InZn₂Hf₃ (P4/mmm, tetragonal) by OFR2 => E_f -0.20 eV atom⁻¹
TaZr₂CN (C2, monoclinic) by PBEsol => ρ(300 K) 38.4 uOhm cm
TiAg3 (P63/mmc) by AM05 => DOS near E_F (about ±0.4 eV) 1.020 states/eV per atom, spin polarisation in the vicinity of the Fermi level 16.02 %, max. atomic spin moment m_s 0.564 μB
Ca₂NaAsO (P4/mmm, tetragonal), fixed NaCa₂SbO cell by HSE06 => calculated smallest valence-to-conduction band gap at the same k-point 1.788 eV
NaAlSe2 (P-3m1) by PBEsol (remark: without LO-TO splitting) => highest-frequency Γ mode without LO–TO splitting 382 cm^-1
Pt₂KCs₃H₄ (P4̄m2, tetragonal) by LDA => average electron effective mass 0.64 m₀
half-Heusler BiRhTi by r2SCAN => atomic volume 20.2 Å³ per atom
SiP (P3̄m1, trigonal), under biaxial strain of -0.5% in the (0001) plane by LDA => E_strain 0.584 meV/atom, mean biaxial stress (tension positive) -0.953 GPa
MgPt2In (I4/mmm) by LDA => atomic volume 15.9 Å³ per atom
Ag₂BaSiS₄ (I4̄2m, tetragonal) by r2SCAN => hole eff. mass (directional harmonic avg.) 0.530 m₀, highest Γ-point phonon frequency of the simulation cell 509.9 cm^-1
SiGe₄C (P3m1, trigonal) by PBEsol => atomic volume 18.6 Å³ per atom
Zn₃S₂Se (Imm2, orthorhombic) by GW (G0W0@HSE06) => calculated electronic band gap 3.47 eV
Ga₂In₅P₅As₂ (R3m, rhombohedral), under biaxial strain of -0.75% in the (0001) plane by PET-MAD-S 1.6 (machine-learned potential) => E_strain 1.220 meV/atom, mean biaxial stress (tension positive) -1.050 GPa
ZnIn₂SiN₄ (Pm, monoclinic) by HSE06 => calculated smallest valence-to-conduction band gap at the same k-point 1.547 eV
CdAgAu₂ (P4/mmm, tetragonal) by PBEsol => atomic volume 17.4 Å³ per atom
Al₂S₃ (Cc, monoclinic) by r2SCAN => average bond length from Al to its 4 closest atoms 2.268 Å
Mo₂Ge (I4/mmm, tetragonal) by r²SCAN+SOC => atomic volume 15.1 Å³ per atom
Zn₄Ag₂Rh (I4/mmm, tetragonal) by PBEsol => atomic volume 15.7 Å³ per atom
ordered GaP₀.₆As₀.₄ (Cm, monoclinic), at 1 GPa by PBEsol => unit-cell edge length a 12.90 Å, cell parameter along the b axis 3.891 Å, unit cell dimension c 9.528 Å, ρ_calc 4.717 g/cm³, average nearest-neighbour interatomic distance 2.362 Å, minimum first-shell distance around P 2.341 Å
InRhCuHf (F4̄3m, cubic) by WC => E_f -0.44 eV atom⁻¹
Ga₂Ag₂La (I4/mmm, tetragonal) by HSE06 (remark: without LO-TO splitting) => highest-frequency Γ mode without LO–TO splitting 220 cm^-1
NiRuMoW (Pmmm, orthorhombic) by optPBE-vdW => E_f -0.01 eV atom⁻¹
Nb3Ru (Fm-3m) by HSE06 => DOS near E_F (about ±0.2 eV) 0.471 states/eV per atom, average Fermi velocity 6.256 10⁵ m/s
V2Sn (I4/mmm), +2% biaxial strain in the (100) plane, other dimensions held by HSE06 => DOS near E_F (about ±0.2 eV) 0.438 states/eV per atom, average Fermi velocity 4.524 10⁵ m/s, E_strain 13.42 meV/atom, mean biaxial stress (tension positive) 6.709 GPa
Ag₃Au (I4/mmm, tetragonal), under biaxial strain of -3% in the (001) plane by MACE-MPA-0 (machine-learned potential) => E_strain 9.126 meV/atom, mean biaxial stress (tension positive) -2.994 GPa
Sn₄Ca (I4/mmm, tetragonal) by PBEsol => E_f -0.18 eV atom⁻¹
Mg₂Ca₂Sr₂AsP₃ (Cm, monoclinic) by HSE06 => E_f -1.20 eV atom⁻¹
AlB₂N₃ (Imm2, orthorhombic), under biaxial strain of +2% in the (010) plane by PET-MAD-S 1.6+D3(BJ) (machine-learned potential) => atomic volume 7.4 Å³ per atom
AlGaIn₂As₃P (Cm, monoclinic), under biaxial strain of +1% in the (001) plane by r²SCAN+SOC => atomic volume 25.1 Å³ per atom
Pb₃SeO₄I₂ (Amm2, orthorhombic) by r2SCAN => E_f -1.02 eV atom⁻¹
PdAg₃ (I4/mmm, tetragonal) by r2SCAN => lowest zone-center optical phonon frequency (negative if imaginary) 117.9 cm^-1
NiIrGe₂ (Pmc2₁, orthorhombic) by r2SCAN => DOS near E_F (about ±0.2 eV) 0.287 states/eV per atom